crystal & system & theory & remark & 0 K dissociation energy [eV] \\
\hline
gas-phase dissociation SiCl3(dmae)⁻ → SiCl3⁻ + dmae & dmae: 2-dimethylaminoethoxo & ωB97M-V//ωB97X-D3(BJ) & not checked against measurements & 2.36 \\
gas-phase dissociation InMe2(GeH3)⁻ → InMe(GeH3)⁻ + CH3 & - & ωB97M-V//ωB97X-D3(BJ) & not checked against measurements & 1.64 \\
the gas-phase dissociation Ir(MeCp)(CO)2⁻ → Ir(CO)2⁻ + MeCp & - & ωB97M-V//ωB97X-D3(BJ) & not checked against measurements; far from the other functionals & 2.44 \\
the gas-phase dissociation dmae⁻ → CH2NMe2⁻ + HCHO & parent molecule: 2-dimethylaminoethoxyl radical & ωB97M-V//ωB97X-D3(BJ) & not checked against measurements & 2.25 \\
gas-phase dissociation In(O2CH)⁺ → In + O2CH⁺ (rearranged) & - & ωB97M-V//ωB97X-D3(BJ) & not checked against measurements & 2.86 \\
gas-phase fragmentation of the CoI(CO)$_{2}$⁻ anion to I⁻ and neutral Co(CO)$_{2}$ & - & ωB97M-V//ωB97X-D3(BJ) & not checked against measurements; the double hybrid and the other functionals disagree; unsure, as CCSD(T) disagrees; spin-contaminated & 1.46 \\
the gas-phase dissociation SbO⁺ → Sb + O⁺ & - & ωB97M-V//ωB97X-D3(BJ) & not checked against measurements & 9.76 \\
gas-phase dissociation ZnMe(OSiMe3)⁺ → ZnMe + OSiMe3⁺ (rearranged) & - & ωB97M-V//ωB97X-D3(BJ) & not checked against measurements & 1.80 \\
breakup of free CH3CHFCH3⁺ into the CH3⁺ fragment ion and its neutral partner CH3CHF & parent molecule: 2-fluoropropane & ωB97M-V//ωB97X-D3(BJ) & not checked against measurements & 2.86 \\
the gas-phase dissociation IrHF3⁺ → IrF3 + H⁺ & - & ωB97M-V//ωB97X-D3(BJ) & not checked against measurements & 5.65 \\
the gas-phase dissociation MoOClBr⁺ → MoOBr⁺ + Cl & - & ωB97M-V//ωB97X-D3(BJ) & not checked against measurements & 3.35 \\
the gas-phase dissociation Zr(vinyl)(OMe)3⁺ → Zr(OMe)3⁺ + C2H3 & - & ωB97M-V//ωB97X-D3(BJ) & not checked against measurements & 1.30 \\
reaction SnCl$_{2}$Br$_{2}$⁺(g) → SnClBr$_{2}$(g) + Cl⁺(g) & - & ωB97M-V//ωB97X-D3(BJ) & not checked against measurements & 5.98 \\
dissociation of Hf(SH)$_{2}$⁺ into Hf(SH)⁺ and SH in the gas phase & - & ωB97M-V//ωB97X-D3(BJ) & not checked against measurements; spin-contaminated & 3.53 \\
gas-phase dissociation MoCl2(OMe)⁺ → MoCl2⁺ + OCH3 & - & ωB97M-V//ωB97X-D3(BJ) & not checked against measurements & 4.41 \\
gas-phase dissociation GeEtCl2⁺ → GeEtCl + Cl⁺ & - & ωB97M-V//ωB97X-D3(BJ) & not checked against measurements & 8.11 \\
gas-phase dissociation SeEtCl⁻ → SeCl⁻ + C2H5 & - & ωB97M-V//ωB97X-D3(BJ) & not checked against measurements & 1.63 \\
gas-phase dissociation Se(NH2)(OiPr)⁺ → Se(NH2)⁺ + OiPr & - & ωB97M-V//ωB97X-D3(BJ) & not checked against measurements; spin-contaminated; the ion is at best metastable & 2.85 \\
the gas-phase dissociation Mn(OH)⁺ → Mn + OH⁺ & - & ωB97M-V//ωB97X-D3(BJ) & not checked against measurements & 8.72 \\
gas-phase dissociation CF3CF=CHF⁺ → CF3CFCH + F⁺ & parent molecule: (Z)-1,2,3,3,3-pentafluoropropene & ωB97M-V//ωB97X-D3(BJ) & not checked against measurements & 12.29 \\
the gas-phase dissociation AlCl2⁻ → AlCl + Cl⁻ & - & ωB97M-V//ωB97X-D3(BJ) & not checked against measurements & 1.68 \\
gas-phase dissociation TiCp(OMe)3⁺ → Ti(OMe)3⁺ + Cp & - & ωB97M-V//ωB97X-D3(BJ) & not checked against measurements & 1.65 \\
gas-phase dissociation Ir(Me-amd)(C2H4)⁺ → Ir(Me-amd) + C2H4⁺ & Me-amd: N,N'-dimethylacetamidinato & ωB97M-V//ωB97X-D3(BJ) & not checked against measurements & 6.59 \\
gas-phase dissociation Rh(NH2)(OAc)2⁻ (rearranged) → Rh(OAc)2 + NH2⁻ & - & ωB97M-V//ωB97X-D3(BJ) & not checked against measurements & 3.31 \\
dissociation of Cr(OH)$_{2}$⁺ into Cr(OH)⁺ and OH in the gas phase & - & ωB97M-V//ωB97X-D3(BJ) & not checked against measurements & 3.49 \\
gas-phase dissociation InMe(SMe)⁻ → InMe⁻ + SMe & - & ωB97M-V//ωB97X-D3(BJ) & not checked against measurements & 3.30 \\
BCl(OH)⁺ → OH⁺ + BCl (gas phase) & - & ωB97M-V//ωB97X-D3(BJ) & not checked against measurements & 10.58 \\
the gas-phase dissociation Rh(allyl)(CO)⁺ → Rh(CO) + allyl⁺ & - & ωB97M-V//ωB97X-D3(BJ) & not checked against measurements; unsure, as CCSD(T) disagrees & 3.46 \\
gas-phase dissociation ZnMe(OEt)⁺ → ZnMe + OEt⁺ (rearranged) & - & ωB97M-V//ωB97X-D3(BJ) & not checked against measurements & 1.08 \\
gas-phase dissociation Mo(tBu)F5⁻ → Mo(tBu)F4⁻ + F & - & ωB97M-V//ωB97X-D3(BJ) & not checked against measurements & 3.94 \\
reaction HfH$_{2}$Cl⁺(g) → HfH$_{2}$(g) + Cl⁺(g) & - & ωB97M-V//ωB97X-D3(BJ) & not checked against measurements; spin-contaminated & 10.98 \\
gas-phase dissociation CNMe⁻ (in loosely held pieces) → NMe + C⁻ & parent molecule: methyl isocyanide & ωB97M-V//ωB97X-D3(BJ) & not checked against measurements; the ion is at best metastable; a dipole-bound anion wouldn't show in this basis & 7.24 \\